DFT results

## Cu4InAu3Sn4 [I-42m]
DFT-r2SCAN results
remark: doubtful
ΔE_mix vs. P42/mmc CuInSn and P42/mmc CuAuSn: -2.633 meV atom⁻¹

## Cu2InAuSn2 [P-4m2]
DFT (LDA) results
remark: doubtful: it includes the strain energy of another functional's geometry
ΔE_mix vs. P42/mmc CuInSn and P42/mmc CuAuSn: -10.19 meV atom⁻¹